First-principles data

We ran HSE06-D3(BJ)//r2SCAN+rVV10 on the etch step (*O)2SiF2 + H2O(g) → (*O)SiF2(OH) + *OH (H2O breaking the Si-O back bond; once the site has reacted with 1 HF) on F/α-cristobalite SiO₂(101) at a coverage of 4.9 nm⁻² (1.63 nm² surface cell) and found that its computed thin-slab bandgap (before the etch step, surface states included) is 8.18 eV, its position of the slab's highest filled level prior to reaction, with the vacuum level set to zero is -10.19 eV, its lowest unoccupied level of the slab relative to the vacuum level before reaction is -2.01 eV, its computed transition-state bandgap of the thin slab with surface states is 8.02 eV and its computed HOMO–LUMO gap of the thin slab with the reaction products adsorbed, including surface states is 7.93 eV.

We ran ωB97M-V//ωB97X-D3(BJ) on gaseous RhBr(CO) (name: bromo(carbonyl)rhodium) (remark: the singlet is spin-contaminated, so the true gap may differ much) and found that its S–T gap E_singlet − E_triplet (without ZPVE) is 0.16 eV.

We ran transition-state theory on r2SCAN+rVV10 on the reaction [C6H6N]* + MoO2Cl2 → Cl* + [C6H6N]MoO2Cl at a full inhibitor layer of aniline (bound by aniline + OH* → C6H6N* + H2O; 2.7 per nm²), less one molecule per cell, on amorphous TiO₂ film surface with an areal OH density of 4.1/nm² (A = 1.46 nm², P = 10 Pa) (remark: not checked against measurements; a higher saddle may lie on the way; an unconfirmed saddle; one patch of a glass that a learned potential made; the separated products may be too high; with estimated vibrations) and found that its base-10 logarithm of the per-site net rate in s⁻¹ at 250 °C, assuming no competing reactions is 4.2, its base-10 logarithm of the per-site net rate in s⁻¹ at 400 °C, assuming no competing reactions is 4.1 and its base-10 logarithm of the per-site net rate in s⁻¹ at 550 °C, assuming no competing reactions is 3.8.

We ran r2SCAN on Y-substituted wurtzite Al₀.₇₅Sc₀.₂₅N (16.7% cation-site substitution) ((0001) film, in-plane biaxial strain -1%, a single quasi-random Al₂₈Sc₁₂Y₈N₄₈ configuration) (remark: the same calculation in r2SCAN+rVV10 missed its lab check) and found that its k_t² is 15.7 %.

When the ligand transfer Cl* + BBr3 → Br* + BClBr2, which hands Br to a top Hf atom (originally bonded to 4 O and 3 Cl) on Cl-terminated m-HfO₂(1̄11) (9.2 Cl nm⁻²) (1.31 nm² surface cell) is calculated with r2SCAN+rVV10 (remark: this method missed its lab check on barriers; a lower path may exist; includes the strain of a crowded layer), the activation barrier relative to the adsorbed state is 1.58 eV, the energy of the transition state relative to the isolated reactants is 1.20 eV and the largest cumulative energy rise from any state to a later one on the reaction and desorption pathway is 1.58 eV.

When the gas-phase dissociative electron attachment e⁻ + V(OMe)3 → V(OMe)2 + OCH3⁻ is calculated with r2SCAN-D4//ωB97X-D3(BJ) (remark: not checked against measurements), the reaction threshold energy from thermochemistry at 0 K is 2.03 eV.

We ran r2SCAN+rVV10//rev-vdW-DF2 on the reaction Ru(dmbd)(CO)3* → Ru(dmbd)(CO)2* + CO* on Ru(0001) precovered with 5.0 O per nm² (1.59 nm² cell, dmbd: 2,3-dimethylbutadiene) (remark: the same calculation in rev-vdW-DF2 missed its lab check on clean surfaces' barriers) and found that its forward activation barrier from the adsorbed reactant is 0.09 eV, its energy of the activated complex relative to the reactant in the gas phase is -3.42 eV and its transition-state energy relative to that on the clean surface, both referenced to the gas phase is 0.80 eV.

When zinc blende Al0.67Sc0.33N with Ti on 4.17% of the cation sites and C on 4.17% of the anion sites (stress-free, one quasi-random Al30Sc16Ti2C2N46 cell) is calculated with r2SCAN+rVV10 (remark: not checked against measurements), the a lattice parameter is 4.548 angstrom.

When the transition state in the aqueous cleavage of the W-O bond of WO2(OH)-OWO2OH (a cluster model of WO3) by OH⁻ (6 further explicit waters, etchant at 1 mol/L, hydrolysis; at this point: W-O breaks) is calculated with B3LYP-D4/C-PCM, the W–O(leaving group) distance is 2.837 angstrom and the imaginary frequency magnitude is 37 cm^-1.

We ran HSE06+rVV10 on r2SCAN+rVV10 geometries on single Li atom on suspended h-BN monolayer containing one Stone-Wales (5-7-7-5) defect (at the site where it settles coming from above, 72 atoms per repeat unit of the sheet) (remark: the atom heals the defect) and found that its E_HOMO − E_vac (atom side) is -3.09 eV and its LUMO energy relative to the vacuum level on the atom's side is -1.75 eV.

We ran r2SCAN+rVV10//rev-vdW-DF2 on the reaction CH3CCH* → CH2CCH* + H* on Si-terminated PtSi(011) (axes b < a < c) (remark: not checked against measurements) and found that its reaction energy for separately adsorbed reactants and products is 0.28 eV.

When a substitutional chromium impurity at the silicon site (CrSi) in beta-silicon nitride (charge -1, spin 3/2, about Cs symmetry, nucleus: Si with 4 N at 1.66 to 1.74 Å, 2.97 Å from the atom with the most spin, mean of 2 alike) is calculated with PBEsol on HSE06 geometries (remark: the isotropic part lacks core polarization), the isotropic ²⁹Si hyperfine parameter A_iso is -9.00 MHz and the ²⁹Si anisotropic HFCC A_aniso (A∥ = A_iso + 2A_aniso) is 0.55 MHz.

We ran transition-state theory on rev-vdW-DF2//r2SCAN+rVV10 on the reaction SiH3(NSi2H6) → SiH3* + NSi2H6* on bare copper(111) (A = 0.88 nm², P = 10 Pa) (remark: this method missed its lab check on sticking probabilities; with estimated vibrations) and found that its log10 k_fwd (k_fwd in s⁻¹, adsorbed reactant) at 250 °C is 3.1.

We ran r2SCAN + one-dimensional multiphonon theory with HSE06 coupling on a substitutional molybdenum impurity at the silicon site (MoSi) in 4H-silicon carbide (P6₃mc) (Si_k site, net magnetic moment 1 μB when the charge is +1 and 2 μB when it is 0) (remark: other routes probably dominate; such values missed their lab check badly, and real capture can be far faster) and found that its electron capture cross section by direct multiphonon emission at 300 K for the defect in charge state +1 is 4.2e-22 cm².

We ran HSE06 on a substitutional bismuth impurity at the gallium site (BiGa) in monoclinic gallium oxide (Wyckoff position 4i, 6-fold coordinated by O at 2.00 Å on average, Δμ_i = 0 for all elements (elemental references)) (remark: not checked against measurements) and found that its ΔH_f (E_F = E_VBM + E_g/2) is 3.95 eV, its thermodynamically stable charge state at E_F = E_VBM + E_g/2 is 0.00 e, its defect formation energy ΔH_D,q (q = +2, E_F = E_V) is -0.16 eV, its defect formation energy ΔH_D,q (q = +1, E_F = E_V) is 1.85 eV and its defect formation energy ΔH_D,q (q = 0, E_F = E_V) is 3.95 eV.

We ran transition-state theory on optB88-vdW//r2SCAN+rVV10 on the reaction O-H* + SiMe3(NMe2) → O-SiMe3* + HNMe2 (SiMe3(NMe2) = (dimethylamino)trimethylsilane) on Cu2O(100) with 5.6 bridging OH per nm² (a model of copper's native oxide) (1.43 nm² cell, gas at 10 Pa) (remark: r2SCAN+rVV10 missed its lab check on sticking probabilities) and found that its base-10 logarithm of the per-site net rate in s⁻¹ at 150 °C, assuming no competing reactions is 0.3, its base-10 logarithm of the per-site net rate in s⁻¹ at 250 °C, assuming no competing reactions is -0.1, its base-10 logarithm of the per-site net rate in s⁻¹ at 350 °C, assuming no competing reactions is -0.4 and its base-10 logarithm of the per-site net rate in s⁻¹ at 450 °C, assuming no competing reactions is -0.5.